Calculations on the aqueous reaction Si(NH2)2F-NHSiH3 + F⁻ (Si–N cleavage, SiN_x cluster model) (3 additional explicit water molecules, 1 M etchant, associative mechanism) with ωB97M-V/C-PCM//B3LYP-D4 (remark: this method missed its lab check; the change with temperature is unreliable; ωB97M-V's Si-N barriers are far below those from measured etch rates) yield a log10(k_Eyring/s⁻¹) per bond at 80 °C with 1 mol/L etchant of 0.6.

With RPBE on rescaled rev-vdW-DF2 geometries, we obtain for Si-terminated MnP-type RhSi(011) with Al substituted for one Rh atom 3.3 Å below the surface (shortest axis b, longest axis c) (remark: the same calculation in rev-vdW-DF2 missed its lab check on pure metals) a substitution energy E_sub (Al on the Rh site, elemental solid reference states) of 1.43 eV.

With RPBE//PBE0-D3(BJ), we obtain for the gas-phase reaction SiF3CH3 → CH3F + SiF2 (remark: not checked against measurements) a reaction enthalpy at 298 K of 353.8 kJ mol⁻¹.

Calculations on interstitial Mo in rhombohedral YOF (R-3m) with hybrid DFT (HSE06) (remark: a lower state may be missing; this method missed its lab check on levels) yield a zero-phonon line (ZPL) for hole capture at q = +1 of 4.15 eV, a reorganisation energy λ for hole capture by a centre of charge +1 of 1.24 eV, an average phonon energy ⟨ħω⟩ for hole trapping at a defect of charge +1 of 48 meV, a lower bound on the HR factor for hole capture at charge +1 of 25.8, a classical barrier for nonradiative hole capture in charge state +1 of 1.70 eV and a photoluminescence peak energy for radiative recombination of a valence-band hole with the defect in charge state +1 of 2.91 eV.

Calculations on a vacancy of O in rutile SnO2 (P42/mnm) (in its lowest form at each charge) with DFT (r2SCAN) (remark: not checked against measurements) yield a (1+/0) thermodynamic transition level above the valence band edge of 1.53 eV, a linear pressure coefficient of ε(+1/0) − E_VBM of -4 meV/GPa and a shift per unit pressure of the (+1/0) trap depth measured from the conduction band edge, EC − ET of 57 meV/GPa.

Calculations on the reaction BH3(g) → BH2* + H* (dissociative adsorption) at the two atoms of one dimer (bare Si and bare Si) on clean Si0.25Ge0.75(001)-2×1 (2.51 nm² cell) with r2SCAN+rVV10 (remark: one random arrangement of the alloy) yield a R(B-Si) in the transition-state geometry, new bond of 1.96 Å, a R(H-Si) in the transition-state geometry, new bond of 1.52 Å, a transition-state interatomic distance of the B–H bond broken in the reaction of 1.97 Å and a lower bound on the imaginary frequency of the transition state of 255 1/cm.

With LAK on r2SCAN geometries, we obtain for an O atom (bonded to 3 Ga at 1.84 to 2.00 Å) in amorphous In-Ga oxide (In:Ga = 1:1) (defect-free, quenched sample 4) (remark: such values missed their lab check; a learned potential made the glass) a ¹⁷O quadrupole coupling constant (C_Q) of 3.75 MHz.

Calculations on the gas-phase reaction PH → P + H with ωB97M(2)//PBE0-D3(BJ) yield a BDE_298 of 293.3 kJ mol⁻¹.

Calculations on a C atom (bonded to 3 H and C; one of 2 alike) of intact adsorbed SiH3(NEt2) on bare RuAl(110) (coverage 1.00 per nm²) with r2SCAN ΔSCF on r2SCAN+rVV10 geometries (remark: not checked against measurements; at best metastable, as a reacted form is lower) yield a core-level C 1s binding-energy shift (relative to C bonded to 3 H and C in gaseous SiH3(NEt2), after adding the adsorbate-free surface's work function) of -0.86 eV, an initial-state part of the C 1s shift (relative to C bonded to 3 H and C in gaseous SiH3(NEt2), after adding the adsorbate-free surface's work function) of 0.98 eV and a final-state (screening) part of the C 1s shift (relative to C bonded to 3 H and C in gaseous SiH3(NEt2), after adding the adsorbate-free surface's work function) of -1.84 eV.

Calculations on germanium-doped tetragonal-phase Hf0.5Zr0.5O2 (P42/nmc), doping level 18.8% of cation sites (zero stress, one Hf13Zr13Ge6O64 special quasirandom structure (SQS)) with r2SCAN+rVV10 (remark: the tetragonal cell is distorted, and is tetragonal only on average) yield a ⟨Z*⟩ of Ge of 4.18 e, a ⟨Z*⟩ of Hf of 5.20 e, a ⟨Z*⟩ of Zr of 5.30 e and a ⟨Z*⟩ of O of -2.52 e.

Calculations on CF3 adsorbed on α-cristobalite SiO2(101) with a mixed termination of 2.4 trimethylsiloxy and 2.4 OH nm⁻² (undissociated, 0.61 molecules/nm²) with RPBE-D3//r2SCAN+rVV10 (remark: not checked against measurements; one of several forms of this termination; at best metastable, as a reacted form is lower in r2SCAN+rVV10) yield an adsorption energy, defined as E(adsorbate/surface) − E(surface) − E(free adsorbate) of -0.12 eV.

Calculations on the removal of one surface atom as GaCl3(g) on initially clean GaAs(110) after adsorption of 8.9 Cl atoms per nm² (1.35 nm² slab cell) with rev-vdW-DF2//r2SCAN+rVV10 (remark: not checked against measurements; a rebuilt layer, which a real surface needn't reach; an upper bound) yield a ΔE_removal at the most favorable site found, with any ligands drawn from the surface of 0.82 eV.

With DFT (r2SCAN), we obtain for the Ag(i) defect in 4H-silicon carbide (spin state with total moment 1 μB for defect charge 0 and 0 μB for defect charge -1, metastable form of the defect at charge -1) (remark: one charge is never the lowest (negative U); such values missed their lab check) a luminescence band width at 0 K for capture of a hole by the defect with charge -1 of 0.37 eV.

With RPBE//rev-vdW-DF2, we obtain for the reaction MoCp(CO)2* → MoCp(CO)* + CO* on Mo(111) (remark: this method puts whole depositions too far uphill) a surface reaction energy ΔE, each adsorbate in its own cell of -0.38 eV.

Calculations on the reactant complex of the gas-phase reaction Ru(chd)(CO)2 + B(OH)(OSiH3)2 → RuH(OB(OSiH3)2)(chd)(CO)2 (singlet; second reactant: a molecular model of boron's hydroxyl; surface modeled: silica; chd: 1,3-cyclohexadiene) with PBE0-D3(BJ)//ωB97X-D3(BJ) (remark: not checked against measurements) yield an enthalpy minus the summed enthalpies of the isolated reactants, all at 298 K of -58.0 kJ mol⁻¹.

With HISS, we obtain for a peroxo species hosting self-trapped holes (charge state +2) in the amorphous phase of InGaZnO4 (located within a few Å of an O atom contributing to the VBM, whose bonds were originally 1.87 Å to Ga and 1.94 and 2.07 Å to Zn) (remark: a learned potential made the glass; not checked against measurements, and a related check on crystals missed; a single hole may be bound too weakly; one site in one model) a U_eff of -1.50 eV.

Calculations on a free pair of neutral nickel and gold atoms (lowest-energy electronic solution found, vs. two non-interacting atoms) with scalar-relativistic CCSD(T) (remark: not checked against measurements) yield an interatomic potential at 0.9 Å of 268.6 eV, an interatomic potential at 1 Å of 166.2 eV, an interatomic potential at 1.1 Å of 104.7 eV, an interatomic potential at 1.2 Å of 66.23 eV, an interatomic potential at 1.3 Å of 41.88 eV and an interatomic potential at 1.4 Å of 26.13 eV.

Calculations on an N atom (bonded to 1 Al at 1.83 Å and 3 Ga at 1.94 to 1.96 Å; 1.1 Å into the Al0.25Ga0.75N from the interface at the N face (000-1) of Al0.25Ga0.75N) in a stack of Al2O3/Al0.25Ga0.75N(0001) with hybrid DFT (HSE06) (remark: one small model of the interface; the glass has partly ordered) yield a ground-state intrinsic atomic orbital charge q_IAO of N of -0.92 e.

With r2SCAN with HSE06 band edges + a polaron self-interaction correction, we obtain for the Zn(i) defect in Pb2ZrTiO6 (PZT 50/50) (R3m, No. 160) (under the most favourable growth conditions for the dopant, Δμ_Zn = -0.79 eV relative to the elemental phase) (remark: a lower state may be missing; not checked against measurements) a formation energy at the VBM for charge state +1 of 0.92 eV.

With scalar-relativistic LDA, we obtain for a free pair of neutral cesium and rhenium atoms (lowest-energy electronic solution found, vs. two non-interacting atoms) (remark: not checked against measurements; lacks spin-orbit coupling, which matters here) an interatomic potential at 2 Å of 2.899 eV, an interatomic potential at 2.2 Å of 0.646 eV, an interatomic potential at 2.4 Å of -0.256 eV, an interatomic potential at 2.6 Å of -0.750 eV, an interatomic potential at 2.8 Å of -0.997 eV and an interatomic potential at 3 Å of -1.087 eV.

With RPBE//rev-vdW-DF2, we obtain for Ta(CH3O)5 adsorbed on aluminum-terminated Al3Ta(110) after deposition of 17.2 at./nm² of aluminum (slab cell with a surface area of 1.86 nm²) (remark: the same calculation in rev-vdW-DF2 missed its lab check on clean surfaces) an energy of adsorption (negative = exothermic) of -0.15 eV.

With DD-r2SCAN, we obtain for interstitial C in beta-Si3N4 (P63/m) (in its lowest form at each charge) (remark: not checked against measurements) a relaxation volume ΔV_rel of the -2 charge state, Fermi energy at the valence band edge of 7.6 Å^3, a relaxation volume in charge state -2 with the Fermi level at the conduction band minimum of 3.1 Å^3, a strain derivative of the defect formation energy, dE_f/dε, for biaxial tension in the (001) plane, q = -2, EF at the VBM of -95 meV/%, a lowest slope of formation energy vs. tensile strain among defect orientations, uniaxial stress along [100], charge -2, Fermi level at the valence band maximum of -183 meV/% and a max. dE_f/dε over orientations (uniaxial stress ∥ [100], tensile ε > 0, q = -2, EF = E_VBM) of 89 meV/%.

With r2SCAN+rVV10, we obtain for the etch step Cl2(g) → Cl (on 1 O) + Cl (on 1 Ti) (Cl2 breaking its Cl-Cl bond) on bare rutile TiO2(110) (1.15 nm² cell) (remark: sensitive to the slab's thickness) a Cl–Cl distance at the saddle point, bond broken by the reaction of 2.26 Å and a lower bound on the imaginary frequency of the transition state of 132 1/cm.

Calculations on a suspended (111)-oriented film, 3.06 nm in thickness, of TiN (titanium nitride) (Fm-3m, No. 225) (conduction along [1-21] at 300 K, 25 layers of atoms, each face ending in titanium) with PBEsol on rescaled r2SCAN geometries (remark: not checked against measurements) yield a width-normalised Sharvin conductance GSh/W of 27.4 G₀/nm, a Sharvin conductance per unit cross section GSh/A of 0.699 ×10¹⁵ S/m², a specific ballistic conductance (G/A) divided by its bulk value of 0.540, a CRTA conductivity divided by the bulk value at identical τ of 0.349 and a majority-spin fraction of the ballistic conductance of 48 %.

Calculations on the reaction Si-N + NH3 → Si-NH2 + H-N of one molecule with one Si-N bond in amorphous Si2N2O network (at one 1.76 Å bond picked for a low transition state, with the attacked Si bonded to 2 O and 2 N, and the leaving N to 3 Si at angles of 116° and 130° to the bond, in the product) with r2SCAN+rVV10 (remark: a learned potential made the glass) yield a Si···N separation of the attacked centre and the leaving atom of 3.07 Å, a distance between the attacked Si and the N of the molecule of 1.68 Å, a distance of the transferred hydrogen atom from the molecule's nitrogen atom of 2.69 Å and a distance between the leaving N and the transferred H of 1.01 Å.

With RPBE, we obtain for Ti on Al's site in L12 Al3Sc (Pm-3m) (remark: not checked against measurements) a rate of change of the formation energy with uniaxial-stress tensile strain along [100], highest value over orientations of -8 meV/%.

Calculations on an interstitial O2 molecule in amorphous In-Zn oxide (In:Zn = 1:1) (at a site beside a void where it rests at charge 0 as a triplet O2 molecule, with O bonded to no metal, and O bonded to no metal, Fermi level at the conduction band minimum, against O2 gas) with HSE06 (relaxed in HSE06) (remark: a learned potential made the glass; not checked against measurements, and a related check on crystals missed; without dispersion; one site in one model) yield a formation energy of the defect in the 0 charge state of 2.61 eV and a formation energy of the defect in the -2 charge state of 0.48 eV.

Calculations on a Zn atom (bonded to 5 O; 3.36 Å from the defect) at an O vacancy (charge +2; the missing O was bonded to 3 In and 2 Zn; nearest metals Zn at 2.2 Å, In at 2.4 Å, In at 2.4 Å, Zn at 2.4 Å and In at 2.6 Å) in amorphous In-Zn-O with In:Zn = 1:2 with HSE06 on r2SCAN geometries (remark: such values missed their lab check; a learned potential made the glass) yield a nuclear quadrupole coupling constant C_Q of ⁶⁷Zn of 17.1 MHz.

Calculations on F(ads) as an atomic adsorbate on Si-terminated NiSi2(111) with detailed balance with unit sticking on optB88-vdW//rev-vdW-DF2 (remark: the same calculation in rev-vdW-DF2 missed its lab check on binding energies) yield a log10 of the desorption rate constant in s⁻¹ at 200 °C of -42.5, a log10 of the desorption rate constant in s⁻¹ at 300 °C of -32.5 and a log10 of the desorption rate constant in s⁻¹ at 400 °C of -25.6.

With r2SCAN ΔSCF on HSE06 geometries, we obtain for an O atom (bonded to 2 Zr at 2.05 to 2.18 Å and 1 Hf at 2.06 Å; 2.5 Å from the defect's centre; 2.9 Å into the orthorhombic Hf0.5Zr0.5O2 from the interface) at an O vacancy (charge -2; 1.8 Å into the orthorhombic Hf0.5Zr0.5O2 from the interface) in a stack of orthorhombic Hf0.5Zr0.5O2(100) film on an amorphous SiO2 substrate (remark: atoms' shifts narrowly missed their lab check; one small model of the interface; the alloy is an ordered stand-in) a core-level O 1s binding-energy shift (relative to the mean line inside the orthorhombic Hf0.5Zr0.5O2 without the defect) of -0.68 eV.

With r2SCAN+rVV10, we obtain for the polar o-phase of Hf0.5Zr0.5O2 (Pca2₁) (film orientation (001), biaxial strain -3%, alloy model: one Hf16Zr16O64 SQS, domain state: single, tensor axes: 1 = long axis, 3 = P direction from the fluorite reference) (remark: not checked against measurements) a piezoelectric tensor component e31 of -0.67 C/m2, a piezoelectric tensor component e32 of -1.86 C/m2, a piezoelectric tensor component e15 of 0.01 C/m2 and a piezoelectric tensor component e24 of 0.87 C/m2.

Calculations on an O vacancy with added H and F near the interface of amorphous HfO2 on amorphous InGaZn4O7 (0.6 Å into the amorphous InGaZn4O7 from interface 1) with HISS (remark: one site in one model; a nearby site is lower; a lower state of another sort isn't counted; includes a wider rearrangement of the stack; a lower structure may be missing; not checked against measurements) yield a binding energy (positive if bound) relative to a free H atom and a free F atom (charge +2 before and after) of 8.04 eV, a binding energy (positive if bound) relative to a free H atom and a free F atom (Fermi level at the VBM of amorphous InGaZn4O7) of 8.04 eV, a binding energy (positive if bound) relative to a free H atom and a free F atom (Fermi level at mid-gap of amorphous InGaZn4O7) of 8.04 eV and a binding energy (positive if bound) relative to a free H atom and a free F atom (Fermi level at the CBM of amorphous InGaZn4O7) of 8.04 eV.